* Mg0.125Cu0.875WO4 (P2/c), random alloy: r²SCAN (remark: The cell didn't keep the structure that is given, since it was strained by 7%, so its values are those of a distorted form) net spin moment 0.00 μB/atom, volume above Vegard's law 0.6 %
* Mn0.25Fe0.75SiO3 (P21/c), random alloy: r²SCAN+U net spin moment 0.00 μB/atom
* PbxMn1−xSe (x = 0.75) (Fm-3m), chemically disordered alloy: r²SCAN+rVV10 net spin moment 0.00 μB/atom
* GdxY1−xVO4 (x = 0.125) (I4_1/amd), chemically disordered alloy: r²SCAN net spin moment 0.00 μB/atom
* Lu2Ru0.75Sn1.25O7 (Fd-3m), random alloy: r²SCAN net spin moment 0.00 μB/atom
* (VxMn1−x)2O5 (x = 0.625) (Pmmn), chemically disordered alloy: r²SCAN+rVV10 net spin moment 0.00 μB/atom, volume above Vegard's law 0.1 %
* ZrxRu1−xO2 (x = 0.75) (P2_1/c), chemically disordered alloy: r²SCAN net spin moment 0.00 μB/atom, volume above Vegard's law 1.8 %
* (NixMg1−x)2V2O7 (x = 0.125) (P2_1/c), chemically disordered alloy: r²SCAN+U net spin moment 0.00 μB/atom
* MgV1.5Cr0.5O4 (I41/a), random alloy: r²SCAN+U net spin moment 0.00 μB/atom
* SnxIr1−xO2 (x = 0.25) (P4_2/mnm), chemically disordered alloy: r²SCAN net spin moment 0.01 μB/atom
* MgxCu1−xWO4 (x = 0.25) (P2/c), chemically disordered alloy: r²SCAN (remark: The cell didn't keep the structure that is given, since it was strained by 6%, so its values are those of a distorted form) net spin moment 0.00 μB/atom, volume above Vegard's law -0.1 %
* IrxTi1−xO2 (x = 0.75) (P4_2/mnm), chemically disordered alloy: r²SCAN net spin moment 0.03 μB/atom
* LaTixGa1−xO3 (x = 0.125) (Pnma), chemically disordered alloy: r²SCAN+U net spin moment 0.00 μB/atom